First-principles data

When the reaction cyclo[CCHCHCHCHCH]* → cyclo[CCCHCHCHCH]* + H* on Ru/Si-terminated CsCl-type RuSi(110) precovered with 12.3 Si per nm² (simulation cell of 0.97 nm² in the surface plane) is calculated with harmonic transition-state theory on RPBE//rev-vdW-DF2 (remark: the barrier may be too high, as the path starts above the reactants' lowest state; the surface itself rearranges), the 300 °C reverse rate constant per site at unit coverages, log10(k/s⁻¹) is 2.4.